| compound | space group | method | result |
|---|---|---|---|
| orthorhombic CoMn2 | Imma, #74 | r²SCAN | maximum local moment m_max 3.42 μB; J_s 1.53 T; Fermi-level spin polarization magnitude 32 %; energy advantage of parallel spin alignment over the best alternative arrangement -160 meV per magnetic atom |
| tetragonal GaIr2Mn7Os2 | I-4m2, #119 | SCAN | maximum local moment m_max 3.68 μB; J_s 0.20 T; Fermi-level spin polarization magnitude 18 %; energy advantage of parallel spin alignment over the best alternative arrangement -461 meV per magnetic atom |
| MnRu2Se5 | P21 | r²SCAN+rVV10 | maximum local moment m_max 4.26 μB; J_s 0.00 T; energy advantage of parallel spin alignment over the best alternative arrangement -176 meV per magnetic atom |
| tetragonal Cd3CuO4 | P-4m2, #115 | r²SCAN+U | maximum local moment m_max 0.63 μB; J_s 0.00 T; energy advantage of parallel spin alignment over the best alternative arrangement -12 meV per magnetic atom |